compound	system	functional	remark	C_Q(¹¹⁵In) [MHz]
amorphous InGaZnO4 cooled from the melt at 270 K/ps	In atom (bonded to 4 O and 1 H; to 5 O without the defect; 2.17 Å from the defect) at an O vacancy holding two H (charge 0; as two H on metals; the missing O was bonded to 2 In, 1 Ga and 1 Zn; nearest metals Ga at 1.8 Å, In at 2.2 Å, In at 2.3 Å, Zn at 2.3 Å and In at 3.6 Å)	HSE06 on r²SCAN geometries	such values missed their lab check, which had only other elements; a learned potential made the glass	-86